DFT results

We ran PBEsol on HfCdMg2 in P4/mmm (on the lattice of TiCdMg2) and found that its C13 is 70.77 GPa, its C33 is 119.9 GPa, its C44 is 66.93 GPa and its ν (Hill average) is 0.342.
When tetragonal MnCuSrGe2 in I-4m2 is calculated with HSE06, the C13 is 38.83 GPa, the C33 is 123.8 GPa, the C44 is 55.27 GPa, the maximum site-projected spin moment is 4.250 μB, the ν (Hill average) is 0.201 and the longitudinal sound speed in the polycrystalline material is 4.747 km/s.